AuCu2Sn3 (space group C2/m) | PBEsol | density of electronic states g(E) within roughly 0.4 eV on either side of the Fermi level: 0.344 states/eV per atom